Formula  Case  Theory  Remark  Result
hydroxylated α-cristobalite SiO2(101) (single silanols, 4.9 OH/nm²)  reaction O-Si(NCO)3* + NH3 → O-Si(NCO)2(NH2)* + HNCO (co-reactant's ligand exchange; following O-H* + Si(NCO)4 → O-Si(NCO)3* + HNCO; the grafted Si is bonded to one O of the surface), 1.63 nm² cell  HSE06-D3(BJ)//r2SCAN+rVV10  the reference surface relaxed to a lower form  calculated E_LUMO − E_HOMO of the thin slab before the step (surface states counted) 7.57 eV; slab HOMO energy vs. vacuum before reaction -8.79 eV; slab ε_LUMO referenced to the vacuum level (before reaction) -1.21 eV
unpassivated β-Si3N4 (0001) surface  etch step *Si + *NH2 + HBr(g) → *Si-Br + NH3(g) (HBr turning NH2 into NH3; once the site has reacted with 2 HBr), 1.50 nm² cell  HSE06-D3(BJ)//r2SCAN+rVV10  a ligand bridges two atoms, which the equation doesn't show; the surface is metastable, as it has a lower form  calculated thin-slab band gap including surface states after the reaction step and removal of any gaseous product 3.72 eV; E_HOMO − E_vac of the slab (after the step, any gaseous product desorbed) -6.86 eV; E_LUMO of the reacted slab (E_vac = 0, any gas product removed) -3.14 eV